Simulation summary

We ran GGA-PBEsol on AlCHf2In [P4/mmm, #123] and found that its V/N is 16.6 Å³ per atom.